DFT-PBEsol predicts that NbTaLu2O8 (space group Immm) (remark: doubtful: the cell and its end members may not have kept one structure) has a LuTaO4–LuNbO4 mixing energy (Cmmm endmembers as reference) of -0.012 meV/atom.